Computed values

compound & case & theory & remark & result \\
\hline
aqueous cleavage of the Si-O bond of Si(OH)-O at a corner of the prism Si6O9, on the edge between its two triangles, whose other corners bear H (a cluster model of SiO2) by HF & associative attack at 1 molar etchant, with 3 more water molecules included explicitly & LC-ωPBE-D3(BJ)/SMD//B3LYP-D4 & this method missed its lab check; the change with temperature is unreliable & log10 of the Eyring rate per bond in s⁻¹ (80 °C, 1 mol/L of etchant) 1.7 \\
reaction GeH2(GeH3)-GeH3 + H2O (Ge-Ge cleavage, aqueous, Ge cluster model) & direct pathway with no adduct intermediate, in pure water, 3 extra water molecules treated explicitly & LC-ωPBE-D3(BJ)/SMD//B3LYP-D4 & this method missed its lab check; the change with temperature is unreliable; rough, as its top isn't a saddle; ωB97M-V's barriers for Ge and SiGe are far above those from measured etch rates & log10 of the Eyring rate per bond in s⁻¹ (80 °C, in pure water) -15.7; log10 of the Eyring rate per bond in s⁻¹ (160 °C, in pure water) -11.7 \\
aqueous-phase scission of the germanium–silicon bond in GeF3-SiH3 (a molecular model for SiGe) by HF & associative attack at 1 molar etchant, with 3 more water molecules included explicitly & DLPNO-CCSD(T)/CBS//B3LYP-D4 plus ωB97M-V/SMD solvation & this method missed its lab check; the change with temperature is unreliable; ωB97M-V's barriers for Ge and SiGe are far above those from measured etch rates & log10 of the Eyring rate per bond in s⁻¹ (80 °C, 1 mol/L of etchant) -19.9 \\
aqueous-phase scission of the Si-C linkage by NH2O⁻ in the Si(OSiH3)3-CH3 cluster representing an organosilicate low-κ dielectric & associative attack at 1 molar etchant, with 3 more water molecules included explicitly & LC-ωPBE-D3(BJ)/SMD//B3LYP-D4 & this method missed its lab check; the change with temperature is unreliable; B3LYP-D4 and ωB97M-V disagree, so the saddle may be misplaced & log10 of the Eyring rate per bond in s⁻¹ (80 °C, 1 mol/L of etchant) -8.2 \\
aqueous oxidation of the Si-Si bond of SiH3-SiH3 (a cluster model of silicon) by H2O2 & multistep oxidation in 1 M etchant with 3 extra explicit solvent waters & r²SCAN-D4/SMD//B3LYP-D4 & this method missed its lab check; the change with temperature is unreliable & log10 of the Eyring rate per bond in s⁻¹ (80 °C, 1 mol/L of etchant) -1.9 \\
aqueous HF + H3PO4 etch step that breaks the Si-O bond of the SiO2 model cluster Si(OH)3-OSi(OH)3 & 3 extra explicit H2O, [preassociated etchant] = 1 M, associative mechanism & r²SCAN-D4/SMD//B3LYP-D4 & this method missed its lab check; the change with temperature is unreliable & log10 of the Eyring rate per bond in s⁻¹ (80 °C, 1 mol/L of preassociated etchant) 3.9; log10 of the Eyring rate per bond in s⁻¹ (160 °C, 1 mol/L of preassociated etchant) 3.2 \\
reaction Si(OH)3-SiH3 + HF2⁻ (Si-Si cleavage, aqueous, Si cluster model) & associative attack at 1 molar etchant, with 4 more water molecules included explicitly & ωB97M-V/C-PCM//B3LYP-D4 & this method missed its lab check; the change with temperature is unreliable & log10 of the Eyring rate per bond in s⁻¹ (80 °C, 1 mol/L of etchant) 4.6 \\
Ge-H bond breaking on germanium with H2O as the attacking species (GeH(GeH3)F-H cluster, aq.) & microsolvated by 3 additional waters, in pure water, associative channel & PBE0-D3(BJ)/SMD//B3LYP-D4 & this method missed its lab check; the change with temperature is unreliable; ωB97M-V's barriers for Ge and SiGe are far above those from measured etch rates & log10 of the Eyring rate per bond in s⁻¹ (80 °C, in pure water) -7.5; log10 of the Eyring rate per bond in s⁻¹ (160 °C, in pure water) -5.3 \\
wet-etch reaction in which aqueous OH⁻ breaks the Ge-Ge bond of germanium modeled as a GeH(OH)2-GeH3 cluster & associative attack at 1 molar etchant, with 3 more water molecules included explicitly & PBE0-D3(BJ)/SMD//B3LYP-D4 & this method missed its lab check; the change with temperature is unreliable; ωB97M-V's barriers for Ge and SiGe are far above those from measured etch rates & log10 of the Eyring rate per bond in s⁻¹ (80 °C, 1 mol/L of etchant) 0.5 \\
Si–N bond-breaking step in wet etching of silicon nitride by aqueous H3PO4 (Si(OH)-NH at one corner of a Si4(NH)6 cage cluster, H at the others) & associative attack at 1 molar etchant, with 3 more water molecules included explicitly & ωB97M-V/C-PCM//B3LYP-D4 & this method missed its lab check; the change with temperature is unreliable; ωB97M-V's Si-N barriers are far below those from measured etch rates & log10 of the Eyring rate per bond in s⁻¹ (80 °C, 1 mol/L of etchant) 10.8; log10 of the Eyring rate per bond in s⁻¹ (160 °C, 1 mol/L of etchant) 9.3 \\
Ge-Ge bond oxidation by aqueous Cl2 in wet etching of germanium (modeled as a Ge(GeH3)(OH)2-GeH3 cluster) & +3 explicit H2O, 1 M etchant, 1-step oxidation & PBE0-D3(BJ)/SMD//B3LYP-D4 & this method missed its lab check; the change with temperature is unreliable; ωB97M-V's barriers for Ge and SiGe are far above those from measured etch rates & log10 of the Eyring rate per bond in s⁻¹ (80 °C, 1 mol/L of etchant) 2.4 \\
Si-Si oxidation in the Si(SiH3)F2-SiH3 silicon cluster model by H2O2(aq) & multistep oxidation in 1 M etchant with 3 extra explicit solvent waters & PBE0-D3(BJ)/SMD//B3LYP-D4 & this method missed its lab check; the change with temperature is unreliable & log10 of the Eyring rate per bond in s⁻¹ (80 °C, 1 mol/L of etchant) 3.4 \\
cleavage of the Si–O bond by aqueous OH⁻ in the Si(OSiH3)F2-OSiH3 cluster model of SiO2 & associative attack at 1 molar etchant, with 3 more water molecules included explicitly & r²SCAN-D4/SMD//B3LYP-D4 & this method missed its lab check; the change with temperature is unreliable & log10 of the Eyring rate per bond in s⁻¹ (80 °C, 1 mol/L of etchant) 4.3 \\
aqueous oxidation of the Si-P bond of SiH2(OH)-PH2 (a cluster model of phosphorus-doped silicon) by H2O2 & multistep oxidation in 1 M etchant with 3 extra explicit solvent waters & DLPNO-CCSD(T)/CBS//B3LYP-D4 plus ωB97M-V/SMD solvation & this method missed its lab check; the change with temperature is unreliable; leaves out a competing branch in which the oxidant splits & log10 of the Eyring rate per bond in s⁻¹ (80 °C, 1 mol/L of etchant) -2.9 \\
Ge-Ge bond oxidation by aqueous H2O2 in wet etching of germanium (modeled as a GeHF2-GeH3 cluster) & multistep oxidation in 1 M etchant with 3 extra explicit solvent waters & r²SCAN-D4/SMD//B3LYP-D4 & this method missed its lab check; the change with temperature is unreliable; ωB97M-V's barriers for Ge and SiGe are far above those from measured etch rates & log10 of the Eyring rate per bond in s⁻¹ (80 °C, 1 mol/L of etchant) 1.1 \\
hydrolysis of the Sn–O bond in the SnO2 cluster model Sn(OH)3-OSn(OH)3 by H2O in aqueous solution & hydrolysis in pure water, 4 additional explicit water molecules & LC-ωPBE-D3(BJ)/SMD//B3LYP-D4 & this method missed its lab check; the change with temperature is unreliable; the metal has fewer neighbors than in many solids, so may react far more easily than its film; the metal may hold too few waters; ωB97M-V's barriers on metals are below measured ones; forms with a further bridge, which can be much lower, were left out & log10 of the Eyring rate per bond in s⁻¹ (80 °C, in pure water) 6.1; log10 of the Eyring rate per bond in s⁻¹ (160 °C, in pure water) 7.3 \\
Si–N bond cleavage in the silicon nitride cluster model Si(NHSiH3)2F-NHSiH3 by HF with HCl in aqueous solution & 3 extra explicit H2O, [preassociated etchant] = 1 M, associative mechanism & ωB97M-V/C-PCM//B3LYP-D4 & this method missed its lab check; the change with temperature is unreliable; ωB97M-V's Si-N barriers are far below those from measured etch rates & log10 of the Eyring rate per bond in s⁻¹ (80 °C, 1 mol/L of preassociated etchant) 6.7 \\
breaking of the Si–O bond by aqueous HF in a SiF3-OSi(NH2)3 cluster representing silicon oxynitride & associative attack at 1 molar etchant, with 3 more water molecules included explicitly & PBE0-D3(BJ)/SMD//B3LYP-D4 & this method missed its lab check; the change with temperature is unreliable & log10 of the Eyring rate per bond in s⁻¹ (80 °C, 1 mol/L of etchant) 6.5 \\
the aqueous cleavage of the B-F bond of [BF3-F]⁻ by OH⁻ & 3 further explicit waters, etchant at 1 mol/L, direct path with no adduct & PBE0-D3(BJ)/SMD//B3LYP-D4 & this method missed its lab check; the change with temperature is unreliable; continuum solvation is poor at so high a charge & log10 of the Eyring rate per bond in s⁻¹ (80 °C, 1 mol/L of etchant) -17.9 \\
aqueous cleavage of the Ga-N bond of [Ga(OH)3-NH2]⁻ (a cluster model of GaN in an alkali) by H2O2 (keeping its O-O bond) & 3 extra explicit H2O, [etchant] = 1 M, incoming ligand coordinates to the metal first & LC-ωPBE-D3(BJ)/SMD//B3LYP-D4 & this method missed its lab check; the change with temperature is unreliable; the metal has fewer neighbors than in many solids, so may react far more easily than its film; the metal may hold too few waters; ωB97M-V's barriers on metals are below measured ones & log10 of the Eyring rate per bond in s⁻¹ (80 °C, 1 mol/L of etchant) 8.4 \\
the aqueous cleavage of the Si-C bond of Si(OH)3-CH2SiH3 (a cluster model of SiC or SiCO) by NH2O⁻ & 3 further explicit waters, etchant at 1 mol/L, associative path & ωB97M-V/C-PCM//B3LYP-D4 & this method missed its lab check; the change with temperature is unreliable; B3LYP-D4 and ωB97M-V disagree, so the saddle may be misplaced & log10 of the Eyring rate per bond in s⁻¹ (80 °C, 1 mol/L of etchant) -5.8 \\
the aqueous cleavage of the Si-Si bond of Si(OH)-Si across the dimer of a nine-atom cage cut from Si(100) and capped with H (a cluster model of silicon) by HF2⁻ & 3 further explicit waters, etchant at 1 mol/L, associative path & PBE0-D3(BJ)/SMD//B3LYP-D4 & this method missed its lab check; the change with temperature is unreliable & log10 of the Eyring rate per bond in s⁻¹ (80 °C, 1 mol/L of etchant) 2.9 \\
wet-etch reaction in which HF in water breaks the Si-Si bond of silicon modeled as a Si(SiH3)F2-SiH3 cluster & associative attack at 1 molar etchant, with 2 more water molecules included explicitly & ωB97M-V/C-PCM//B3LYP-D4 & this method missed its lab check; the change with temperature is unreliable & log10 of the Eyring rate per bond in s⁻¹ (80 °C, 1 mol/L of etchant) -4.5 \\
aqueous HF + H3PO4 etch step that breaks the Si-O bond of the SiO2 model cluster SiF3-OSiH3 & 3 extra explicit H2O, [preassociated etchant] = 1 M, associative mechanism & r²SCAN-D4/SMD//B3LYP-D4 & this method missed its lab check; the change with temperature is unreliable & log10 of the Eyring rate per bond in s⁻¹ (80 °C, 1 mol/L of preassociated etchant) 6.7; log10 of the Eyring rate per bond in s⁻¹ (160 °C, 1 mol/L of preassociated etchant) 6.1 \\